Computed values

W2S2SeTe [Cm], sheet, 1 layer / N12-SX / calculated energy gap 2.1 eV
Na₂CdSiSe₄ [I4̄] / HSEsol / calculated energy gap 2.9 eV
Hf2CrN3 [Immm], (001) surface, 13.8 Å film / DFT-HSE06 / calculated energy gap 0.0 eV
Ag8Sn [I4/mmm], (001) surface, 6.1 Å film / DFT-HSE06 / calculated energy gap 0.0 eV